DFT results

rhombohedral Y8GeAs3Se4 (No. 166) | r2SCAN | bulk modulus K: 79 GPa
triclinic Li2AgNpCl8 (No. 2) | r2SCAN+rVV10 | magnetization M: 0.17 μB per atom
rhombohedral SrMn(SeO4)2 (No. 148) | HSE06 | calculated bandgap energy: 3.92 eV
cubic TaAl10 (No. 227) | r2SCAN | Bader partial charge averaged over Ta sites: -3.25 e | Bader partial charge averaged over Al sites: 0.32 e
monoclinic CsBSe3 (No. 9) | r2SCAN+rVV10 shifted to the HSE06 gap | n(0): 2.21 | electronic part of the relative permittivity (εel): 4.89 | 589 nm refractive index: 2.34 | birefringence Δn at long wavelengths: 0.370 | optical birefringence at 589 nm: 0.503 | νd: 9.7
triclinic Mo2(PO4)3 (No. 2) | HSE06 | calculated direct band gap: 1.68 eV
triclinic C9H13Cl2CuN3 (No. 2) | r2SCAN+rVV10 | ΔHf: -0.19 eV per atom
rhombohedral CaMgAu4Sn2 (No. 166) | r2SCAN | mean atomic volume: 21.0 A^3/atom
tetragonal HfZrAuIn (No. 99) | r2SCAN | dNN(Hf–Au): 2.93 Å | dNN(Zr–Au): 3.00 Å | In–In nearest-neighbor distance: 3.12 Å
rhombohedral Hf3Ru4Al (No. 166) | r2SCAN | ΔHf: -0.85 eV per atom
monoclinic EuFe4Cm3O12 (No. 6) | r2SCAN+U shifted to the HSE06 gap | calculated onset energy in excess of the band gap Eg: 0.05 eV | absorption threshold for vertical transitions at α = 10 μm⁻¹: 2.45 eV | direct optical absorption coefficient α at λ = 589 nm: 0.00 per μm | ideal solar cell efficiency for a 0.5 μm thick absorber with direct absorption only: 13.6 %
orthorhombic Eu2SnO4 (No. 55) | HSE06 | calculated bandgap energy: 0.26 eV
orthorhombic CaPdAl3 (No. 62) | r2SCAN | worst-axis ρ0λ: 37.7 ×10⁻¹⁶ Ω m²
Rb2WSCl5 (I4mm) | r2SCAN+U+rVV10 shifted to the HSE06 gap | n(0): 2.03 | electronic part of the relative permittivity (εel): 4.14 | 589 nm refractive index: 2.21 | birefringence Δn at long wavelengths: 0.309 | optical birefringence at 589 nm: 0.519 | absorption threshold for vertical transitions at α = 1 μm⁻¹: 2.43 eV
monoclinic Sc2Cr4Ga3N3 (No. 15) | r2SCAN | conduction-band effective mass at 14° from the a axis: 1.1 m_0 | electron mass parallel to the b-axis: 1.6 m_0 | electron effective mass at 14° from the normal to the ab plane: 1.7 m_0
CaLaPS (R3m) | HSE06 | calculated bandgap energy: 1.44 eV
C14H14ClN3O (P-1) | r2SCAN+rVV10 | occupation n_2p per C atom: 2.7 | carbon 2p band centre (filled states only, valence band top at zero): -5.12 eV | occupation n_1s per H atom: 0.6 | hydrogen 1s band centre (filled states only, valence band top at zero): -6.38 eV | occupation n_2p per O atom: 4.7 | oxygen 2p band centre (filled states only, valence band top at zero): -5.19 eV
tetragonal FeRuRh2Ir4 (No. 123) | r2SCAN | occupation n_5d per Ir atom: 7.9 | band center ε_5d − EF of occupied Ir states: -3.63 eV
cubic Ni2TiGe (No. 225) | r2SCAN | C_abs/V of a small sphere in water (400–700 nm): 7.8 μm²/μm³ | C_abs/V of a small sphere in water (700–1350 nm): 6.2 μm²/μm³
Ca2AuN (Cmcm) | r2SCAN | lightness in the CIE L*a*b* color space: 72 | redness (a*): 1 | CIELAB b*: -1 | chroma C*: 1
monoclinic K2Tl2Se2S (No. 12) | HSE06 | calculated bandgap energy: 0.44 eV
tetragonal Ba3Ti2S7 (No. 139) | r2SCAN | in-plane (ab) hole effective mass: 0.74 m_0 | c-axis hole effective mass: 2.4 m_0
monoclinic Sr2PaNpS6 (No. 14) | r2SCAN+rVV10 | magnitude of ms(Np) with SOC: 3.41 μB | total spin moment (SOC included): 3.84 μB per formula unit
orthorhombic Cs4Au2BiSb (No. 38) | r2SCAN+rVV10 | energy offset between the first and second valence bands: 0.57 eV
Y4ScZn5 (P4/mmm) | r2SCAN | R(450 nm): 49 % | R(550 nm): 49 % | R(633 nm): 49 % | R(650 nm): 49 %
monoclinic Mg3Zn5Ga2 (No. 15) | r2SCAN | R(450 nm): 83 % | R(550 nm): 83 % | R(633 nm): 83 % | R(650 nm): 83 %
Ba3AgSb2O9 (P-3m1) | r2SCAN | dNN(Sb–O): 1.95 Å | dNN(Ag–O): 2.23 Å | dNN(Ba–O): 2.89 Å
monoclinic Co2Al9 (No. 14) | r2SCAN | stiffness coefficient c11: 230 GPa | stiffness coefficient c12: 64.0 GPa | stiffness coefficient c13: 48.2 GPa | stiffness coefficient c22: 231 GPa | stiffness coefficient c23: 62.9 GPa | stiffness coefficient c33: 237 GPa
rhombohedral CdNiF6 (No. 148) | r2SCAN+U shifted to the HSE06 gap | n⊥c (λ = 589 nm): 1.87 | index of refraction along c at a wavelength of 589 nm: 1.90
monoclinic Na3Tl3FeO8 (No. 12) | r2SCAN | calculated bandgap energy: 0.67 eV
Mg14MnAl (P-6m2) | r2SCAN | partial DOS of Mn 3d states at EF per eV and Mn atom: 0.70 | partial DOS of Al 3p states at EF per eV and Al atom: 0.49
rhombohedral Zr8C5 (No. 166) | r2SCAN | absorptive part of the interband relative permittivity at 0.5 eV: 56 | absorptive part of the interband relative permittivity at 0.75 eV: 34 | absorptive part of the interband relative permittivity at 1 eV: 27 | absorptive part of the interband relative permittivity at 1.25 eV: 21 | absorptive part of the interband relative permittivity at 1.5 eV: 15 | absorptive part of the interband relative permittivity at 2 eV: 14